We ran DFT-PBEsol on Sc-substituted AlN in the layered hexagonal phase, kept flat, with Sc at 8.33% cation-site occupancy (on a wurtzite-phase (0001) template at +1% epitaxial strain, single quasirandom Al44Sc4N48 supercell) (remark: not checked against measurements) and found that its a is 3.182 angstrom and its lattice constant c is 4.365 angstrom.
When the gas-phase protolysis Ti(N(CH3)2)4 + N2H4 → Ti(N(CH3)2)3(NH2NH) + HN(CH3)2 is calculated with ωB97M-V//ωB97X-D3(BJ) (remark: this method missed its lab check on transition metals' reaction enthalpies), the H(products) − H(reactants) at 298 K is -12.6 kJ/mol, the Gibbs free energy of reaction at 100 °C and 1 bar is -17.4 kJ/mol, the Gibbs free energy of reaction at 200 °C and 1 bar is -19.3 kJ/mol, the Gibbs free energy of reaction at 300 °C and 1 bar is -21.3 kJ/mol and the Gibbs free energy of reaction at 400 °C and 1 bar is -23.4 kJ/mol.
We ran ωB97M-V//ωB97X-D3(BJ) on gaseous ZrCpCl2 (name: dichloro(cyclopentadienyl)zirconium) and found that its Zr 4d weight in the hole orbital created by vertical ionization is 76 %, its Zr 5s weight in the hole orbital created by vertical ionization is 15 %, its C 2p weight in the hole orbital created by vertical ionization is 4 % and its rms radius of the hole orbital for vertical ionization is 1.6 angstrom.
When the reaction O-H* + Hf(NMe2)4 → O-Hf(NMe2)3* + HNMe2 (Hf(NMe2)4 = tetrakis(dimethylamido)hafnium) at a full inhibitor layer of pivalic acid (bound by tBuCOOH + OH* → C5H9O2* + H2O; 2.8 per nm²) on non-crystalline SiO2 with 4.1 surface OH groups per square nanometer (1.45 nm² surface unit cell) is calculated with HSE06-D3(BJ)//r2SCAN+rVV10 (remark: not checked against measurements; one patch of a glass that a learned potential made; the slab has a lower form), the E(adsorbed products) − E(separated reactants) is -0.51 eV and the E(separated products) − E(separated reactants) is -1.20 eV.